| Compound | Space group | Case | Functional | Remark | Result | measured |
|---|---|---|---|---|---|---|
| S8 Sn3 Zr1 | Pm | - | HSE06 | - | calculated E$_g$^dir 1.518 eV | - |
| Mn1 Te1 | Fm-3m | - | CHGNet 0.3.0 (machine-learned potential) | - | longitudinal wave velocity of the polycrystalline aggregate 2.913 km/s; transverse elastic wave velocity in the polycrystal 1.621 km/s; Debye characteristic temperature from elastic data 187.0 K | Mn1 Te1 (hexagonal, P63/mmc): longitudinal speed of sound 3.42 km/s (82 K, in 40 kOe magnetic field), transverse speed of sound 1.83 km/s (81 K, in 40 kOe magnetic field), Debye temperature 160 K |
| La1 Pd2 Sb2 | P4/nmm | (100) in-plane biaxial strain of +1% | PBEsol | - | volume per atom 22.4 Å3/atom | - |
| In5Sn | R32 | -2% biaxial strain in the (0001) plane | PBEsol | - | lattice parameter a 5.687 Å; unit cell dimension c 16.69 Å; mass density 7.380 g cm⁻³; mean nearest-neighbour distance 3.275 Å; d$_{min}$(In–first shell) 3.267 Å; longest In–neighbour distance in the first coordination sphere 3.400 Å | - |
| C1 Hf1 N5 Zr5 | P3m1 | under uniaxial strain of +3% in the [1-100] direction | PET-OMat-S (machine-learned potential) | - | energy relative to the unstrained structure 10.68 meV atom⁻¹; σ$_{uniaxial}$ (tensile > 0) 9.405 GPa | - |
| O6 Pb1 Sc2 Zr1 | R32 | at a pressure of 12 GPa | PBEsol | - | volume per atom 11.8 Å3/atom | - |
| Cr1 N2 Ta1 | P4/mmm | - | optB88-vdW | - | formation enthalpy -0.89 eV per atom | - |
| Al3 As1 P2 | Imm2 | - | LDA | - | volume per atom 20.9 Å3/atom | - |
| I1 O4 Rb1 | F-43m | - | PBE | doubtful | mean nearest-neighbour distance 2.118 Å | - |
| Hf1 O4 Si1 | I4$_1$md | - | PBE | - | calculated band-gap energy 3.28 eV | Hf1 O4 Si1 (amorphous): band gap 6.0 eV |
| Ag1 Ir1 | P-6m2 | - | RPBE | - | volume per atom 16.4 Å3/atom | - |
| ScCl3 | R-3 | on the lattice of FeCl3 | rVV10 | - | mean nearest-neighbour distance 2.477 Å; avg. NN distance at the Sc site (6 neighbors) 2.478 Å | - |
| Hg1 Te2 Zn1 | R3m | (0001) in-plane biaxial strain of +1% | r2SCAN+SOC | - | volume per atom 32.2 Å3/atom | - |
| Hf1 O8 Zr3 | Cmmm | - | PBEsol | - | lattice parameter a 7.149 Å; b-axis length 10.11 Å; unit cell dimension c 3.575 Å; mass density 7.457 g cm⁻³; mean nearest-neighbour distance 2.182 Å | - |
| TiYSc2O6 | P4/mmm | - | PBEsol | - | mass density 4.322 g cm⁻³; mean nearest-neighbour distance 2.138 Å; lattice parameter a 3.957 Å; unit cell dimension c 7.916 Å; avg. NN distance at the Ti site (12 neighbors) 2.812 Å | - |
| Hf1 Nb1 O8 Zr2 | Pmm2 | - | LDA | - | calculated band-gap energy 0.00 eV | - |